Computed values

At the r2SCAN+U shifted to the HSE06 gap level, Ba3Ti4O9 [C2, #5] shows a theoretical offset of the absorption onset above the band gap of 0.04 eV, an energy at which direct absorption first reaches 10 per micrometre of 2.04 eV, an absorption coefficient at 589 nm from direct transitions of 14 per μm and a limiting efficiency of a 0.5-micrometre-thick solar cell based on the direct absorption spectrum of 26.7 %.
At the r2SCAN+rVV10 level, Rb3K3Te4Se2 [P-62m] shows an absolute value of the nuclear quadrupole coupling constant of potassium of 0.486 MHz, a highest NQR transition frequency for K of 0.245 MHz, an EFG tensor eigenvalue Vzz for Te of 87.6 ×10²¹ V/m², a Te quadrupolar asymmetry parameter ηQ of 0.00, an EFG tensor eigenvalue Vzz for Se of 62.1 ×10²¹ V/m² and a Se quadrupolar asymmetry parameter ηQ of 0.00.
At the r2SCAN+rVV10 level, Sr5Ga2P6 [Pbam, #55] shows a ΔEf of -1.11 eV atom⁻¹.
At the DFT (r2SCAN) level, Ni6AlAs [P4/mmm, #123] shows an ωp of 2.23 eV, an RMS Fermi velocity of 1.98 ×10⁵ m/s, a ρ0λ product of 22.6 ×10⁻¹⁶ Ω m², a smallest intraband plasma frequency of 2.20 eV, a highest plasma frequency ωp in any direction of 2.25 eV and a best-axis ρλ of 22.2 ×10⁻¹⁶ Ω m².
At the r2SCAN shifted to the HSE06 gap level, CsRbMgPb [P21/m] shows a long-wavelength index of refraction of 3.43, a high-frequency dielectric constant ε∞ of 11.8, a refractive index n (λ = 589 nm) of 2.48, an optical birefringence (λ → ∞) of 0.661, an optical birefringence at 589 nm of 0.624 and an energy at which direct absorption first reaches 1 per micrometre of 0.68 eV.
According to r2SCAN+rVV10, Cs2LaPrSe4 [P2/m, #10] has an EFG tensor eigenvalue Vzz for La of 4.20 ×10²¹ V/m², a La quadrupolar asymmetry parameter ηQ of 0.01, an absolute value of the nuclear quadrupole coupling constant of lanthanum of 20.9 MHz and a highest NQR transition frequency for La of 4.48 MHz.
At the r2SCAN+rVV10 level, CoS6F2 [P-1] shows an EFG tensor eigenvalue Vzz for Co of 9.36 ×10²¹ V/m², a Co quadrupolar asymmetry parameter ηQ of 0.84, an absolute value of the nuclear quadrupole coupling constant of cobalt of 95.1 MHz, a highest NQR transition frequency for Co of 18.8 MHz, an EFG tensor eigenvalue Vzz for F of 8.13 ×10²¹ V/m² and a F quadrupolar asymmetry parameter ηQ of 0.43.
At the r2SCAN+rVV10 level, C12H24N3O12Sm [R3, #146] shows an average Bader volume of N of 13.1 Å³, an average Bader volume of H of 4.5 Å³, an average Bader volume of Sm of 14.6 Å³, an average Bader volume of C of 7.0 Å³ and an average Bader volume of O of 16.0 Å³.
At the DFT (r2SCAN) level, CrCoAs [P-62m, #189] shows a cell volume per atom of 13.3 Å³ per atom.
According to r2SCAN+rVV10, K2ZrI2Cl4 [I4/mmm] has an average Bader volume of K of 23.9 Å³, an average Bader volume of Zr of 12.2 Å³, an average Bader volume of I of 47.7 Å³ and an average Bader volume of Cl of 33.8 Å³.
According to r2SCAN+rVV10, NaCuIn2Se4 [I-4, #82] has an electron DOS mass mde of 0.11 m_0, a NC (300 K) of 9.3e+17 cm⁻³, an E_CB2 − E_CB1 of 1.83 eV, a hole effective mass of 1.2 m_0, a hole DOS mass mdh of 1.3 m_0 and an effective density of states for holes at T = 300 K of 3.9e+19 cm⁻³.
At the r2SCAN+rVV10 shifted to the HSE06 gap level, TlYSe2 [R-3m, #166] shows a theoretical offset of the absorption onset above the band gap of 1.11 eV, an energy at which direct absorption first reaches 10 per micrometre of 3.38 eV, an absorption coefficient at 589 nm from direct transitions of 0.00 per μm and a limiting efficiency of a 0.5-micrometre-thick solar cell based on the direct absorption spectrum of 3.9 %.
At the DFT (r2SCAN) level, Ba6AgGa2 [Immm, #71] shows a Ga 4p PDOS per atom integrated over occupied states of 3.1 and a DOS-weighted average of E − EF over occupied Ga 4p states of -0.98 eV.
At the DFT (r2SCAN) level, Mn4Pd5Au [C2/m, #12] shows a max. atomic-sphere spin moment ms of 4.18 Bohr magnetons.
At the r2SCAN+rVV10 level, platinic sulfate [P2_1/c, #14] shows a Pt 5d PDOS per atom integrated over occupied states of 7.8, a platinum 5d band centre (filled states only, valence band top at zero) of -3.72 eV, a S 3p PDOS per atom integrated over occupied states of 1.3, a sulfur 3p band centre (filled states only, valence band top at zero) of -6.27 eV, an O 2p PDOS per atom integrated over occupied states of 4.7 and an oxygen 2p band centre (filled states only, valence band top at zero) of -3.28 eV.
At the DFT (r2SCAN) level, Hf2Ga [P6_3/mmc, #194] shows an intensity reflection coefficient at 450 nm of 50 %, an intensity reflection coefficient at 550 nm of 47 %, an intensity reflection coefficient at 633 nm of 50 % and an intensity reflection coefficient at 650 nm of 51 %.